CaAl2Si2-type BaMg2As2 (11-20), 8.9 Å thick | hybrid DFT (HSE06) | calculated band gap 1.90 eV
PdCd, (110) film, about 11 Å thick, with Hg for the outermost Cd | TM | calculated band gap 0.00 eV
Mg3AuZn2 (110) (P4/mmm), 9.3 Å thick | hybrid DFT (HSE06) | calculated band gap 0.00 eV
Ba2AuAs (Immm) | AM05 | calculated band gap 0.48 eV
BaAcO2I (I4mm) | mBJ | calculated band gap 4.59 eV
LaYFe2CGe2 (010) (Cm), 8.0 Å thick | HSEsol | calculated band gap 0.00 eV
SrCaInN (110) (Cmcm), 10.6 Å thick | hybrid DFT (HSE06) | calculated band gap 0.00 eV
Ga2NAs (R3m), (11-20) surface, 3.6 Å film | DFT (r2SCAN) | calculated band gap 2.39 eV